With r²SCAN, we obtain for tetragonal SrMgSi (P4/nmm, #129) a mass per unit volume of 3.00 g/cm³, an energy above the convex hull of competing phases of -76 meV per atom, an atomisation energy per atom of 3.20 eV per atom and a density of states at the Fermi level of 0.03 per eV per atom.

With r²SCAN, we obtain for orthorhombic PbLu2O4 (Cmcm, #63) a mass per unit volume of 10.17 g/cm³, an energy above the convex hull of competing phases of 120 meV per atom and an atomisation energy per atom of 6.26 eV per atom.

With r2SCAN+D4, we obtain for orthorhombic IrO(OH) (Pmn21, #31) a mass per unit volume of 11.15 g/cm³ and an energy above the convex hull of competing phases of 110 meV per atom.

With r²SCAN, we obtain for cubic ZnTi2Se4 (Fd-3m, #227) a mass per unit volume of 5.16 g/cm³, an energy above the convex hull of competing phases of 30 meV per atom, an atomisation energy per atom of 4.18 eV per atom and a density of states at the Fermi level of 0.44 per eV per atom.

With r2SCAN+rVV10, we obtain for tetragonal Tl2HgTe4 (I-42d, #122) (no spin) a mass per unit volume of 7.84 g/cm³ and an atomisation energy per atom of 2.35 eV per atom.

Calculations on monoclinic HfGeF8 (C2/c, #15) with r2SCAN+rVV10 yield a mass per unit volume of 5.73 g/cm³ and an atomisation energy per atom of 5.09 eV per atom.

Calculations on trigonal MnAg11O2 (P-3m1, #164) with r²SCAN yield a mass per unit volume of 9.55 g/cm³, an energy above the convex hull of competing phases of 23 meV per atom, an atomisation energy per atom of 3.30 eV per atom and a density of states at the Fermi level of 0.30 per eV per atom.

Calculations on orthorhombic Na2PtSe2 (Immm, #71) with r2SCAN+rVV10 yield a mass per unit volume of 6.02 g/cm³ and an atomisation energy per atom of 3.68 eV per atom.